Computed values

DFT (PBEsol) predicts that Al₉Ni₂TiPt₃ (space group R3) has a heat of formation of -0.64 eV per atom.
DFT (PBEsol) gives Cu₃Ag₅ (space group R3m) (remark: without LO-TO splitting) a highest Γ-point phonon frequency of 239 1/cm.
hybrid DFT (HSE06) predicts that scandium(III) selenide (Sc₂Se₃) (space group R3̄c) has a calculated E_gap of 2.04 eV. Experimentally, Sc2Se3 (Fddd) has a band gap of 2.13 eV.
DFT (r2SCAN) gives GaPdY₂ (space group P4/mmm) an average volume per atom of 22.1 Å³/atom.
hybrid DFT (HSE06) predicts that a neutral missing boron atom (site 3 of 5) in B₅SbAs₄ (space group R3m) (30-atom cell, from the pure elements) (remark: doubtful: it includes the strain energy of another functional's geometry) has an E_f of 3.09 eV.
DFT (r2SCAN) predicts that substitutional titanium on the iridium site in Ir₃Mo (space group P6₃/mmc) (1 in 18) has an average DOS within approximately ±0.4 eV of the Fermi level of 0.668 states/eV per atom.
DFT (r2SCAN) gives Pt₃Pd₂Fe₄ (space group Fmm2) an average DOS within approximately ±0.4 eV of the Fermi level of 0.705 states/eV per atom and an electron spin polarization in an energy window around E_F of -52.01 %.
DFT (PBEsol) predicts that Ge substituting for Al (5-fold site) in BaZnAl3 (space group I4mm) (1 in 15) has an average DOS within approximately ±0.4 eV of the Fermi level of 0.338 states/eV per atom.
DFT (LDA) predicts that RuCo2PtAl4 (space group R-3m) has an average DOS within approximately ±0.4 eV of the Fermi level of 0.445 states/eV per atom.
DFT (r2SCAN) gives a (110) slab of RuW₄Ta₅ (about 9 Å thick) an E_vac − E_F of 4.80 eV.
DFT (PBEsol) predicts that a neutral La vacancy (site 2 of 2) in La2GeMoO8 (space group I-4) (24-atom cell) has a total magnetization of the cell of 3 μB and a maximum local spin moment of 0.525 μB.
DFT (PBEsol) predicts that Au2Cu (space group Pnma) has an average DOS within approximately ±0.4 eV of the Fermi level of 0.312 states/eV per atom.
DFT (r2SCAN) predicts that substitutional selenium on the nitrogen site (next to 2 Nb and 4 Zr) in Nb₂TiZr₂N₅ (space group I4mm) (1 in 25) has a cell length a of 3.191 Å, a unit cell dimension c of 22.43 Å, an average distance from the impurity site to the 6 nearest atoms of 2.503 Å and a ΔV_atom/V_atom of 3.082 %.
DFT (r2SCAN) predicts that the (11-20) surface of ScBN2 (space group P3m1) (6.1 Å film) has a CBM depth below vacuum of 1.31 eV.
DFT (PBEsol) gives Sn substituting for Zr (site 1 of 4) in HfZr4TiN6 (space group P3m1) (1 in 16) an average DOS within approximately ±0.4 eV of the Fermi level of 0.353 states/eV per atom.
hybrid DFT (HSE06) gives neutral gallium on the silicon site in Ga₂Sc₅Si (space group Fmmm) (32-atom cell, from the pure elements) (remark: doubtful: it includes the strain energy of another functional's geometry) an E_f of 0.31 eV.
DFT (LDA) predicts that neutral tantalum on the lithium site in TaLiNa₂S₄ (space group P4̄2m) (32-atom cell, from the pure elements) (remark: doubtful: it includes the strain energy of another functional's geometry) has an E_f of 2.40 eV.
DFT (PBEsol) predicts that GaCdSbTe(112̄0) surface (space group R3m) (8.8 Å film) has an IP of 4.95 eV.
HSEsol gives Zn₄Ca₅Ge(110) surface (space group P4/mmm) (5.1 Å film) a calculated E_gap of 0.00 eV.
hybrid DFT (HSE06) gives Si substituting for As in rock-salt InAs (space group Fm-3m) (3.7% Si) an average DOS within approximately ±0.4 eV of the Fermi level of 0.426 states/eV per atom.
r2SCAN+rVV10 predicts that a two-dimensional crystal of ordered GeS₀.₂₅Se₀.₇₅ (space group P2₁/m) (3 layers) has an energy of cleavage of 0.47 J/m2.
hybrid DFT (HSE06) gives CdGePAs(010) surface (space group Cc) (4.1 Å film) a calculated E_gap of 1.68 eV.
DFT (PBEsol) predicts that a neutral missing titanium atom (site 4 of 5) in NbTi₅C₃N₃ (space group P3m1) (48-atom cell, from the pure elements) has an E_f of 5.69 eV.
DFT (PBEsol) predicts that a neutral missing tungsten atom in Fe₄MnW (space group F4̄3m) (24-atom cell) (remark: doubtful: two programs disagree under PBEsol) has a total magnetization of the cell of 38.27 μB.